Computed values

According to r²SCAN, Ti2Ge3O10 [P1] has a theoretical direct gap Eg^dir of 2.08 eV.

According to r²SCAN, boehmite (aluminum oxyhydroxide) [Cmc2_1] has a theoretical direct gap Eg^dir of 6.14 eV.

According to HSE, Cs2TeI6 [Fm-3m] has a theoretical direct gap Eg^dir of 2.22 eV.

According to HSE, AgAuI2 [P4_2/m] has a theoretical direct gap Eg^dir of 3.96 eV, a volumetric mass density of 5.51 g cm⁻³ and a ΔE vs. competing phases of 18 meV atom⁻¹.

According to r²SCAN, Dy2OS2 [P2_1/c] (remark: 4f levels left out) has a theoretical direct gap Eg^dir of 3.02 eV.

According to r²SCAN+rVV10, Al3SbTe3 [Cm] has a theoretical direct gap Eg^dir of 0.98 eV.

According to HSEsol, Ba2SbCl [R-3m] has a theoretical direct gap Eg^dir of 1.49 eV, a volumetric mass density of 4.63 g cm⁻³ and a ΔE vs. competing phases of 75 meV atom⁻¹.

At the r²SCAN+U level, MnSiO3 (manganese metasilicate) [C2/c] shows a theoretical direct gap Eg^dir of 3.37 eV.